First-principles data

When B3 Ga5 Ta2 W4 in C2 is calculated with PET-OMAD-S (machine-learned potential) (remark: doubtful: the cell and its end members may not have kept one structure), the energy relative to the composition-weighted average of TaW₂B₄ and TaW₂Ga₄ in their Immm forms is 251.3 meV/atom.